Chevrel-phase Mo$_{3}$Te$_{4}$, nitrogen substitutional on tellurium (N$_\text{Te}$) (3-fold site), sublattice concentration 1/16
functional: r²SCAN
lattice constant a: 10.37 Å
lattice constant c: 11.97 Å
mean distance from the doped site to its 3 nearest neighbours: 1.934 Å
change in volume per atom: 0.053 %

β-Y$_{2}$Si$_{2}$O$_{7}$ (C2/m), rhenium substitutional on silicon (Re$_\text{Si}$), sublattice concentration 1/6
functional: GGA-PBEsol
substitution energy: 7.35 eV

Co2Pt2NiAl (C2/m)
functional: GGA-PBEsol
longitudinal speed of sound in a polycrystal: 5.115 km/s
transverse speed of sound in a polycrystal: 2.605 km/s
elastic Debye temperature: 374.5 K

In2Te5 (C2/m), sheet, 2 layers
functional: mTASK
ionization potential: 5.07 eV